Simulation summary

When tetragonal Ta2MoPd (P4/mmm) is calculated with GGA-PBEsol, the stiffness matrix element C13 is 177.9 GPa, the stiffness matrix element C33 is 303.4 GPa, the stiffness matrix element C44 is 79.63 GPa, the Drude plasma energy ħω_p averaged over directions is 5.420 eV, the Drude plasma frequency for light polarized in the basal plane is 5.094 eV and the intraband plasma energy for polarisation parallel to the c axis is 6.018 eV. When HfTaZn (Ima2) is calculated with HSE, the average volume per atom is 18 Å³ per atom. When CoCu5 (Cmmm) is calculated with GGA-PBEsol (remark: without LO-TO splitting), the highest optical phonon frequency at Γ is 269 cm⁻¹. We ran rev-vdW-DF2 on rhombohedral GaAlO3 (R3m) (pressure: 1.5 GPa) and found that its average volume per atom is 10 Å³ per atom. We ran rMS-RPBEl on tetragonal LaCoNiAs2 (I-4m2) (-3% strain along the [001] axis, no transverse cell relaxation) (remark: doubtful: it relaxed to a cell whose proportions differ from the given one's by over 8%) and found that its mean density of states in a window of roughly ±0.2 eV centred on EF is 0.549 states/eV per atom, its spin polarization near EF is -20.31 %, its maximum site-projected spin moment is 1.256 Bohr magnetons, its energy relative to the unstrained structure is 5.693 meV atom⁻¹ and its longitudinal stress in uniaxial tension (+) or compression (−) is -3.350 GPa. We ran EAM (force field) on tetragonal NiPtCu8 (P4/m) ((001) in-plane biaxial strain of +0.8%) and found that its average volume per atom is 12 Å³ per atom. We ran PET-MAD-S 1.6 (machine-learned potential) on trigonal ordered Cd0.75Mg0.25Se0.75Te0.25 (P3m1) and found that its stiffness matrix element C44 is 9.72 GPa, its Hill-averaged Poisson ratio is 0.364, its polycrystalline longitudinal sound velocity is 3.485 km s⁻¹, its speed of sound (shear waves, polycrystal) is 1.609 km s⁻¹ and its ΘD (elastic) is 173.9 K. When M'-type LuTaO4 ((100) in-plane biaxial strain of -2.4%) is calculated with r²SCAN (remark: without LO-TO splitting), the highest optical phonon frequency at Γ is 825 cm⁻¹. We ran GGA-PBEsol on CdHgTe2 (P3m1) and found that its lowest q = 0 optical phonon frequency ν_opt (minus sign if imaginary) is 22.45 cm⁻¹, its lattice thermal conductivity at 300 K, averaged over x, y and z is 1.884 W/(m·K), its lattice thermal conductivity perpendicular to the c axis at 300 K is 1.872 W/(m·K), its κL along the c axis at 300 K is 1.910 W/(m·K) and its isotropic average of the lattice thermal conductivity tensor at 300 K in the absence of isotopic disorder is 1.896 W/(m·K). We ran PET-OMat-S (machine-learned potential) on trigonal HfV2C2N (P3m1) and found that its average volume per atom is 10 Å³ per atom. We ran HSE on tetragonal CaAl2Te4 (I422) and found that its average volume per atom is 32 Å³ per atom. We ran GGA-PBEsol on tetragonal ordered MgSn0.5Ge0.5As2 (I-4) and found that its average volume per atom is 26 Å³ per atom. When trigonal K2CdSnBi2 (P3m1) is calculated with PBEsol+D3(BJ) (remark: without LO-TO splitting), the highest optical phonon frequency at Γ is 159 cm⁻¹. We ran HSE on orthorhombic Hg2ZnSeTe2 (Imm2) (-3.6% strain along the [100] axis, no transverse cell relaxation) and found that its calculated direct band gap is 0.289 eV, its energy relative to the unstrained structure is 9.953 meV atom⁻¹ and its longitudinal stress in uniaxial tension (+) or compression (−) is -2.917 GPa. When orthorhombic SrO4I2 (Ccce) is calculated with PET-OMAD-S+D3(BJ) (machine-learned potential), the average volume per atom is 18 Å³ per atom. We ran r2SCAN+D3(BJ) on trigonal Sn4TiS4Se6 (P3m1) ((0001) in-plane biaxial strain of +1.5%) (remark: without LO-TO splitting) and found that its highest optical phonon frequency at Γ is 328 cm⁻¹. We ran OFR2 on tetragonal Mo3IrPt2 (P4/mmm) and found that its mean density of states in a window of roughly ±0.2 eV centred on EF is 0.776 states/eV per atom. When cubic MoFeCoSi (F-43m) is calculated with PBEsol+SOC, the total magnetic moment per atom is 0.7 μB per atom. We ran DFT-LDA on tetragonal ordered In0.25Ga0.75P0.5Sb0.5 (P-4m2) ((001) in-plane biaxial strain of -3%) and found that its average volume per atom is 24 Å³ per atom. When MgTlSbCl6 (P312) is calculated with PET-OMat-S (machine-learned potential), the lowest q = 0 optical phonon frequency ν_opt (minus sign if imaginary) is 32.45 cm⁻¹. When triclinic ordered SiMo0.5W0.5O5 (P-1) is calculated with GGA-PBEsol, the formation energy is -2.3 eV/atom. When Be2Si2As3P (C2) is calculated with SOGGA, the me* is 0.34 m_0. We ran r²SCAN on rhombohedral ordered Sc0.25In0.25Al0.5N (R-3m) (pressure: 2.5 GPa) and found that its relative volume variation is -1.037 %. When AgAuInBS4 (I-4) is calculated with HSE, the calculated density is 5.783 g/cc, the avg. NN distance rNN is 2.159 Å, the a is 5.641 Å, the unit-cell parameter c is 10.08 Å, the average distance from Ag to its 4 nearest neighbors is 2.615 Å and the average distance from Au to its 4 nearest neighbors is 2.501 Å. We ran SevenNet-l3i5 (machine-learned potential) on trigonal CsAgPbF6 (P312) and found that its stiffness matrix element C44 is 8.69 GPa, its Hill-averaged Poisson ratio is 0.346, its polycrystalline longitudinal sound velocity is 2.443 km s⁻¹, its speed of sound (shear waves, polycrystal) is 1.185 km s⁻¹ and its ΘD (elastic) is 137.9 K. We ran r²SCAN on triclinic ordered K0.25Rb0.75IBr0.5Cl0.5 (P1) (remark: doubtful) and found that its directional harmonic mean hole mass ⟨1/mh*⟩⁻¹ is 2.294 m_0. We ran TM on Hf4CN3 (Pmmm) and found that its formation energy is -1.7 eV/atom. We ran r2SCAN+D3(BJ) on rhombohedral RbK2ScCl6 (R-3) and found that its lowest q = 0 optical phonon frequency ν_opt (minus sign if imaginary) is 60.01 cm⁻¹, its average high-frequency dielectric constant is 2.484, its zero-frequency electronic refractive index (directional average) is 1.576 and its optical birefringence (extraordinary minus ordinary) is 0.013. When tetragonal MoPt2Ni (P4/mmm) is calculated with MACE-MPA-0 (machine-learned potential), the incompressibility is 249 GPa. We ran LAK on cubic Ag3SbO4 (P-43n) (+1% [110] uniaxial strain) and found that its calculated band gap is 0.0 eV. When trigonal ordered Cd0.75Zn0.25S0.5Te0.5 (P3m1) (pressure: 1.5 GPa) is calculated with HSE, the average volume per atom is 28 Å³ per atom. We ran r²SCAN on rhombohedral In2Al5Sb7 (R3m) and found that its average volume per atom is 31 Å³ per atom.